At the r2SCAN+D3(BJ) level, CaSbTe3 (space group #148) shows an electron effective mass m* of 0.50 m_0.

At the DFT (r2SCAN) level, Pb4ZnS5 (space group #79) shows an electron effective mass m* of 0.28 m_0.

According to r2SCAN+D3(BJ), Ti2Sn2S5Se3 (space group #156) has an electron effective mass m* of 0.89 m_0.

According to DFT-PBEsol, Pb5Ge3O8 (space group I4mm) has an electron effective mass m* of 0.30 m_0.

According to DFT (r2SCAN), KAuC2N2 (space group #166) (remark: doubtful: it relaxed to a cell whose proportions differ from the given one's by over 8%) has an electron effective mass m* of 0.67 m_0.

According to rVV10, CH4N2Se (space group P-421m) has an electron effective mass m* of 1.76 m_0.

According to DFT-PBEsol, InSeO3H (space group #2) (lattice fixed to that of InSeO3F) has an electron effective mass m* of 0.59 m_0.

At the LDA+U level, RTP (RbTiPO5) (under 2.5 GPa) (remark: doubtful) shows an electron effective mass m* of 2.16 m_0.

According to DFT-PBEsol, zinc-blende SiGe (space group F-43m) (-1.2% uniaxial strain along [001]) (remark: doubtful: the gap is so narrow that the bands may be inverted) has an electron effective mass m* of 0.27 m_0.

At the GLLB-SC level, HfZr2S5Te (space group P1) (remark: doubtful) shows an electron effective mass m* of 0.66 m_0.

According to DFT (LDA), SiP2O6F2 (space group P-3) (+1.5% biaxial strain in the (0001) plane, other dimensions held) has an electron effective mass m* of 0.94 m_0.

According to r2SCAN+rVV10, SnC2N2Se2 (space group #2) has an electron effective mass m* of 1.18 m_0.

At the hybrid DFT (HSE06) level, RhC6N6H3 (space group #162) (lattice fixed to that of CoC6N6H3) (remark: doubtful) shows an electron effective mass m* of 2.41 m_0.

At the DFT (r2SCAN) level, ScAl3BN5 (space group #160) shows an electron effective mass m* of 3.57 m_0.

According to MS0, Pb4S2SeTe (space group #121) has an electron effective mass m* of 0.43 m_0.

According to DFT (LDA), HgInTeI (space group P3m1) (-0.8% biaxial strain in the (0001) plane) has an electron effective mass m* of 0.10 m_0.

Experiment gives ZnSe (F-43m) an electron mass of 0.16 m_e (zone-centre band edge, estimated for 0 K). According to LAK, zinc(II) selenide (space group #166) has an electron effective mass m* of 0.23 m_0.

According to DFT-PBEsol, Zn5S4Te (space group #82) has an electron effective mass m* of 0.14 m_0.

At the DFT (LDA) level, ScGaN2 (space group Cm) (on the lattice of ScAlN2) (remark: doubtful) shows an electron effective mass m* of 0.25 m_0.

According to DFT-PBEsol, In3Ga2P4As (space group #119) (under 3 GPa) has an electron effective mass m* of 0.07 m_0.

According to DFT (r2SCAN), CdZn4Se3Te2 (space group Cm) (+1.6% biaxial strain in the (001) plane, other dimensions held) has an electron effective mass m* of 0.11 m_0.

According to mBJ, beta-tin(II) selenide (uniaxial strain ε = +1% along [001]) has an electron effective mass m* of 0.21 m_0.

According to TM, Mg3ZnN2O (space group #123) (remark: doubtful: the gap is so narrow that the bands may be inverted) has an electron effective mass m* of 0.47 m_0.

According to WC, CuGaSiTe4 (space group I-4) (on the lattice of CuInSiTe4) (remark: doubtful) has an electron effective mass m* of 0.13 m_0.